LiHgO (I4/mmm)
functional: DFT (r2SCAN)
D$_{calc}$: 7.27 g/cm^3
energy above the convex hull of competing phases: 32 meV/atom
cohesive energy (E$_{coh}$): 2.83 eV per atom

BaB2C2 (I4/mcm)
functional: the RPA on formation and cohesion (on r2SCAN's orbitals)
formation energy in the random phase approximation: -0.33 eV per atom
E$_{coh}$ (RPA): 5.76 eV per atom

tetragonal AuTaSe (P4/nmm, #129)
functional: r2SCAN+rVV10
D$_{calc}$: 13.39 g/cm^3
energy above the convex hull of competing phases: 168 meV/atom
cohesive energy (E$_{coh}$): 5.31 eV per atom
DOS(E$_{F}$): 0.56 per eV per atom

HfNb3Fe8 (P3m1), double counting: fixed, bands: pbesol, kelvin: 600
functional: PBEsol+DMFT at 600 K with a fixed double counting
relative DMFT spectral weight of the magnetic ions at the poorer gap edge (taken as 0 for no gap or a gap set by a wide band): 0.00 %

tetragonal HfPdAuAl (P4$_{2}$/mmc, #131), no spin
functional: DFT (r2SCAN)
volume: 17 Å3/atom

Li2BaSn (Pmmn), (001) surface
functional: DFT (r2SCAN)
work function φ: 2.1 eV

orthorhombic KLaRe$_{2}$O$_{6}$ (Pmn2$_{1}$, #31)
functional: hybrid DFT (HSE06)
calculated minimum vertical gap between the valence and conduction bands: 2.65 eV
D$_{calc}$: 8.66 g/cm^3
energy above the convex hull of competing phases: 126 meV/atom

monoclinic Sn$_{3}$Se$_{7}$ (C2/m, #12)
functional: r2SCAN+rVV10
volume: 27 Å3/atom